Simulation summary

HSE12 run on RhCu [I41/amd], (110) surface, 11.7 Å film finished: theoretical band gap = 0.00 eV
HSE06 run on rhombohedral ScMoO₂ (10-10) [#166], thickness t = 4.4 Å finished: theoretical band gap = 0.00 eV